Calculated properties

Calculations on an isolated sheet of titanium diselenide (TiSe2) with rev-vdW-DF2 yield a heat of formation of -1.07 eV/atom.
With PBE+D3(BJ), we obtain for Al1 B2 In1 Sb4 (space group #115) (superlattice period 1 + 1) a heat of formation of 0.38 eV/atom.
With PBE, we obtain for TaNbPSbS2 (space group Cm) (1 + 1 superlattice) a heat of formation of -0.62 eV/atom.
With LDA, we obtain for NaLaTiSnO6 (space group P4/mmm) (2 + 2 superlattice) (remark: doubtful: it includes the strain energy of another functional's geometry) a heat of formation of -2.83 eV/atom.